Q: What does r2SCAN give for V2Ru4ZnSi [P4/nmm]?
A: The unit cell dimension a is 4.187 angstrom, the c-axis length is 11.92 angstrom, the mass density is 9.533 g/cm³, the average nearest-neighbour interatomic distance is 2.529 angstrom, the shortest Zn–X distance (X in the first shell) is 2.588 angstrom and the d_max from Zn to its first coordination shell is 2.962 angstrom.

Task: estimate the r2SCAN result for Sc2V2O7 [C2/m] (spins ferromagnetic).
Answer: unit cell dimension a 6.263 angstrom, b 8.944 angstrom, c-axis length 5.103 angstrom, mass density 3.583 g/cm³, average nearest-neighbour interatomic distance 1.846 angstrom and interaxial angle β in the conventional cell 99.94 degrees

Task: estimate the HSE06 result for Li4HF3 [Pm-3m].
Answer: unit cell dimension a 4.012 angstrom, mass density 2.205 g/cm³ and average nearest-neighbour interatomic distance 2.006 angstrom

Task: estimate the HSE06 result for strontium peroxide [I4/mmm].
Answer: unit cell dimension a 3.538 angstrom, c-axis length 6.698 angstrom, mass density 4.738 g/cm³, average nearest-neighbour interatomic distance 1.846 angstrom, shortest Sr–X distance (X in the first shell) 2.607 angstrom and d_max from Sr to its first coordination shell 2.616 angstrom
In experiments on it, a = 5.03 Å (CaC2 type, larger face-centred tetragonal cell) and the density is 4.78 g/cm³.